First-principles data

PuPdGa (P63/mmc)
functional: r²SCAN
Pd–Ga nearest-neighbor distance: 2.62 Å
Pu–Pd nearest-neighbor distance: 3.12 Å

hexagonal V<sub>4</sub>ZnC<sub>3</sub> (P6<sub>3</sub>/mmc)
functional: r²SCAN
principal component of the electric field gradient at the zinc site: -5.55 ×10²¹ V/m²
zinc electric field gradient (EFG) asymmetry parameter: 0.00
Zn NQCC (absolute value): 16.4 MHz
highest ν<sub>NQR</sub>(Zn): 4.92 MHz

Ba2NiSbO6 (Fm-3m)
functional: r2SCAN+U
saturation magnetisation μ_0M_s: 0.088 T
spin polarisation at the Fermi level: 97 %

tetragonal ordered YSb<sub>0.2</sub>As<sub>0.8</sub> (I4/m)
functional: r2SCAN+rVV10
C11: 173 GPa
C12: 40.1 GPa
C13: 24.4 GPa
C33: 186 GPa
C44: 39.9 GPa
C66: 55.4 GPa

monoclinic Ba<sub>3</sub>MgW<sub>2</sub>O<sub>9</sub> (C2)
functional: r2SCAN+U
bulk modulus: 141 GPa

cubic Ra<sub>2</sub>CrPaO<sub>6</sub> (Fm-3m)
functional: r2SCAN+U
formation enthalpy: -3.3 eV/atom

Ce4NpS10 (I4/m)
functional: r²SCAN
average Bader volume per Ce atom: 18.2 Å3
average Bader volume per Np atom: 18.6 Å3
average Bader volume per S atom: 25.9 Å3

rhombohedral Y<sub>4</sub>Zn<sub>3</sub>In (R-3m)
functional: r²SCAN
remark: metallic, and in good metals electrons carry most of the heat
B/G ratio: 1.72
v<sub>l</sub>: 4.42 km s⁻¹
transverse acoustic velocity: 2.53 km s⁻¹
mean sound velocity v<sub>m</sub>: 2.81 km s⁻¹
Debye temperature θ<sub>D</sub>: 292 K
minimal lattice thermal conductivity (k<sub>min</sub>): 0.64 W/m·K

Y5TiAs6 (C2/m)
functional: r²SCAN
C<sub>abs</sub>/V of a small sphere in water (400–700 nm): 13 μm²/μm³
C<sub>abs</sub>/V of a small sphere in water (700–1350 nm): 5.2 μm²/μm³

Zn2P2S6 (R-3)
functional: r2SCAN+rVV10
rate of change of the band gap with pressure: 56.5 meV/GPa
calculated slope of E<sub>g</sub> versus the natural logarithm of volume: -1.54 eV
calculated logarithmic volume derivative of the minimum direct bandgap: 0.37 eV
inverse volume compressibility: 27.4 GPa

trigonal Rb<sub>2</sub>MgMnH<sub>6</sub> (P-3m1)
functional: r²SCAN
formation enthalpy: -0.3 eV/atom

tetragonal Fe<sub>4</sub>Ir<sub>2</sub>InSi (P-4m2)
functional: r²SCAN
DOS at the Fermi level: 0.54 per eV per atom

hexagonal Zr<sub>3</sub>NiIr<sub>2</sub>Ga<sub>3</sub> (P-62m)
functional: r²SCAN
remark: metallic, and in good metals electrons carry most of the heat
B/G ratio: 2.45
v<sub>l</sub>: 5.03 km s⁻¹
transverse acoustic velocity: 2.59 km s⁻¹
mean sound velocity v<sub>m</sub>: 2.90 km s⁻¹
Debye temperature θ<sub>D</sub>: 338 K
minimal lattice thermal conductivity (k<sub>min</sub>): 0.87 W/m·K

trigonal LiSrRhF<sub>6</sub> (P312)
functional: r2SCAN + SOC
SOC-corrected r2SCAN band gap: 2.66 eV

BiRhSe (P213)
functional: HSE
calculated bandgap: 0.7 eV

tetragonal Ba<sub>2</sub>RhPd<sub>3</sub>As<sub>4</sub> (P-4m2)
functional: r²SCAN
mass per unit volume: 7.88 g/cm3